crystal, space group, theory, result, expt.
Y3Ir7Si4, "C2/m, #12", DFT-r2SCAN, colour CIELAB (L*) 77; colour CIELAB (a*) 2; colour CIELAB (b*) 1; colour CIELAB (C*) 2, -
Co2NiInN, "P4/mmm, #123", DFT-r2SCAN, log moment slope with log volume 1.15; hydrostatic bulk modulus 201 GPa, -
LaMg2In3, P63/mmc, DFT-r2SCAN, "electrons per atom (filled shells, La 5d) 2.5; band centre from the Fermi level (filled shells, La 5d) -1.82 eV; electrons per atom (filled shells, La 4f) 0.1; band centre from the Fermi level (filled shells, La 4f) -1.00 eV; electrons per atom (filled shells, In 5s) 1.3; band centre from the Fermi level (filled shells, In 5s) -5.38 eV", -
lead thiohypodiphosphate, "P21/c, #14", DFT-HSE06, computed band gap 2.99 eV, band gap 2.57 eV